At the v2-sregTM level, Ga3BP4 (space group #38) (remark: doubtful) shows an electron effective mass m* of 0.37 m0. At the r²SCAN+D3(BJ)-ATM level, Cs2Rb2Br3I (space group Cmmm) shows an electron effective mass m* of 0.38 m0. At the HLE16 level, Fr2AgInCl6 (space group #225) shows an electron effective mass m* of 0.40 m0. At the r2SCAN level, PbZn3Se2Te2 (space group Amm2) shows an electron effective mass m* of 0.30 m0. According to PBEsol, AuBS2 (space group I-42d) has an electron effective mass m* of 0.23 m0. According to r²SCAN+SOC, Mg2Ge2P3Bi (space group #5) has an electron effective mass m* of 0.20 m0. At the r2SCAN level, Sr6Bi3IBr2 (space group #12) shows an electron effective mass m* of 0.21 m0. According to LDA, AsSeCl (space group P21/m) has an electron effective mass m* of 0.26 m0. According to r2SCAN, CaSc2SnO6 (space group #146) has an electron effective mass m* of 0.59 m0. According to HLE16, MgTa2O6 (space group C2/m) (remark: doubtful) has an electron effective mass m* of 1.69 m0. At the optPBE-vdW level, TiSn3S5Se3 (space group P3m1) (remark: doubtful) shows an electron effective mass m* of 0.67 m0. According to r2SCAN, ordered Mg0.75Cd0.25O (space group #65) has an electron effective mass m* of 0.31 m0. According to HISS, ordered AgIn0.5Ga0.5S0.5Se1.5 (space group #1) has an electron effective mass m* of 0.15 m0. According to r2SCAN, InAsO4 (space group I41/amd) has an electron effective mass m* of 0.25 m0. At the r2SCAN level, Ag2CdSiSTe3 (space group Cm) shows an electron effective mass m* of 0.12 m0. According to LDA, KAgTe (space group #187) (remark: doubtful: the gap is so narrow that the bands may be inverted) has an electron effective mass m* of 0.06 m0. According to r²SCAN+D3(BJ)-ATM, Al6NP5 (space group #25) has an electron effective mass m* of 0.28 m0. According to mTASK, ZnSnBr6 (space group R-3) has an electron effective mass m* of 0.54 m0. At the r2SCAN level, KNaZrCl6 (space group I-4) (remark: doubtful) shows an electron effective mass m* of 2.58 m0. According to LDA, Mg2GeSe4 (space group I-42m) has an electron effective mass m* of 0.68 m0. At the r²SCAN+D3(BJ) level, SbP5 (space group #8) (remark: doubtful: two programs disagree under rev-vdW-DF2) shows an electron effective mass m* of 0.42 m0. According to PBEsol, TiSn3S7Se (space group #160) has an electron effective mass m* of 0.64 m0. According to optB88-vdW, Lu3InC2F4 (space group #8) has an electron effective mass m* of 0.48 m0. According to PBEsol, PbCdSe2 (space group Pmc21) has an electron effective mass m* of 0.45 m0.